Formula  Symmetry  Theory  Result
cubic In1 Ir1 Mg1 Zr1  F-43m  HSE06  elastic constant C44 102.1 GPa; isotropic Poisson ratio (VRH) 0.321
rhombohedral La2 Ru1 Se1  R-3m  MACE-MPA-0 (machine-learned potential)  elastic constant C44 12.20 GPa; isotropic Poisson ratio (VRH) 0.391; vL (polycrystal) 3.436 km/s; transverse wave speed cT in a polycrystalline solid 1.454 km/s; Debye temperature derived from elastic moduli 162.1 K
In3AlP2Sb2  P3m1  MACE-MPA-0 (machine-learned potential)  elastic constant C44 18.80 GPa; isotropic Poisson ratio (VRH) 0.323; theoretical Vickers hardness (Hv, empirical model) 3.222 GPa; vL (polycrystal) 4.144 km/s; transverse wave speed cT in a polycrystalline solid 2.121 km/s; Debye temperature derived from elastic moduli 228.6 K
Sc3In3GaN7  R3m  PET-OMAD-S (machine-learned potential)  elastic constant C44 91.74 GPa; isotropic Poisson ratio (VRH) 0.269; vL (polycrystal) 7.019 km/s; transverse wave speed cT in a polycrystalline solid 3.943 km/s; Debye temperature derived from elastic moduli 578.5 K